Simulation summary

| Formula | Symmetry | Theory | Refractive index at long wavelengths | Electronic permittivity | Refractive index at 589 nm | Birefringence at long wavelengths | Birefringence at 589 nm | Abbe number |
|---|---|---|---|---|---|---|---|---|
| Cu3Te2O6F2 | C2/m | r²SCAN+rVV10 shifted to the HSE06 gap | 2.01 | 4.05 | 2.11 | 0.201 | 0.248 | 12 |
| ZnS2O7 | P-1 | r²SCAN shifted to the HSE06 gap | 1.59 | 2.54 | 1.61 | 0.014 | 0.014 | 75 |